Calculated properties

Crystal & Symmetry & Case & Method & Remark & Work function Φ [eV] \\
\hline
(1 1 0) Mg2Pd3Zn surface & P4/mmm, tetragonal & 4.2 Å film & hybrid DFT (HSE06) & - & 4.0 \\
(1 0 0) LaNiAs2 surface & P4/nmm, tetragonal & 9.9 Å film & hybrid DFT (HSE06) & - & 3.8 \\
Ag4CuIn & P4/mmm & (110) surface, 4.2 Å film & hybrid DFT (HSE06) & - & 4.3 \\
HfZrAuAg & P4mm & (110) surface, 12.2 Å film & SCAN+rVV10 & - & 4.4 \\
Sr2PdGa10 & I4/mmm & (101) surface, 12.9 Å film & hybrid DFT (HSE06) & - & 4.0 \\
(0 0 1) YNiGe2 surface & Cmcm, orthorhombic & 8.3 Å film & DFT (r2SCAN) & - & 4.1 \\
(1 0 0) CaLa2Pt2 surface & P4/mbm, tetragonal & 11.9 Å film & TASK & doubtful: the run may have ended in a false, metastable or unconverged electronic or spin state & 2.4 \\
(1 0 0) YFe2GeP surface & I4mm, tetragonal & 7.7 Å film & hybrid DFT (HSE06) & doubtful & 4.0 \\
(11-20) HfZrAsP surface & R3m, rhombohedral & 7.3 Å film & r²SCAN+rVV10 & - & 4.0 \\
MgIn3Sn2 & - & (010) film, about 14 Å thick (on the ordered crystal's own axes), with Sb for the outermost Sn & DFT (PBEsol) & - & 4.0 \\
Ta4WC5 & - & (100) film, about 14 Å thick ({211} on the underlying cubic axes) & hybrid DFT (HSE06) & - & 4.2 \\
NiAu2Zn & - & (110) film, about 8 Å thick, with Pd for the outermost Au & DFT (r2SCAN) & - & 4.7 \\
(11-20) RhCoPt2 surface & R-3m, rhombohedral & 8.1 Å film & BEEF-vdW & - & 5.2 \\
(1 0 0) MnIr2Co surface & I-4m2, tetragonal & 7.3 Å film & DFT-LDA & - & 5.0 \\
(0 0 1) Zr6Ru5Pd surface & Immm, orthorhombic & 6.9 Å film & hybrid DFT (HSE06) & - & 4.3 \\
(11-20) Hf2ZrVN4 surface & R3m, rhombohedral & 4.7 Å film & DFT (PBEsol) & - & 3.5 \\
(11-20) TaWN surface & P3m1, trigonal & 6.1 Å film & vdW-DF & - & 3.4 \\
TaSe2 & - & substitutional sulfur on the selenium site in a sheet, 1 in 24 & HISS & - & 5.8 \\
ZrSnTe4 & Imma & (110) surface, 5.6 Å film & DFT (PBEsol) & - & 4.9 \\
Hf3Al2 & - & (100) film, about 11 Å thick, with Ga for the outermost Al & hybrid DFT (HSE06) & - & 3.8 \\
In2Te & P-3m1 & (0001) surface, 11.0 Å film & DFT (PBEsol) & - & 3.7 \\
(1 0 0) MgZr2In surface & I4/mmm, tetragonal & 10.9 Å film & hybrid DFT (HSE06) & - & 3.9 \\
(1 1 0) CaHfNi2 surface & P4/mmm, tetragonal & 4.5 Å film & DFT (r2SCAN) & - & 3.0 \\
Pt4Cu & I4/m & (110) surface, 12.9 Å film & DFT-LDA & - & 5.6 \\
(1 0 1) Sc4TiIn5 surface & P4/mmm, tetragonal & 9.3 Å film & r²SCAN+rVV10 & doubtful & 3.7 \\
CuInSn & - & (101) film, about 11 Å thick ({111} on the underlying cubic axes) & DFT (r2SCAN) & - & 4.3 \\
(1 1 0) BaYPt2 surface & P4/mmm, tetragonal & 5.0 Å film & hybrid DFT (HSE06) & - & 2.5 \\
(10-11) Pt2NiIn4 surface & R-3m, rhombohedral & 3.6 Å film & BEEF-vdW & - & 4.2 \\
(10-10) Zr2Ni4ZnAl surface & P-3m1, trigonal & 10.5 Å film & DFT (PBEsol) & - & 3.8 \\
(1 1 0) inverse Heusler Fe2CoSi surface & - & 3.9 Å film & HISS & doubtful & 4.7 \\
ordered PtS0.75Se1.25 & - & substitutional nitrogen on the selenium site (site 4 of 5) in a sheet, 10% N & r²SCAN+D3(BJ)-ATM & doubtful & 5.3 \\
(1 0 0) SrHfIr2Al surface & I-4m2, tetragonal & 12.7 Å film & DFT (r2SCAN) & - & 3.6 \\